DFT results

Crystal & Symmetry & Method & Mixing energy relative to SnGe and SiGe in the Pmna structure [meV per atom] \\
\hline
SnSiGe2 & Pmn21 & HSE06 & 34.75 \\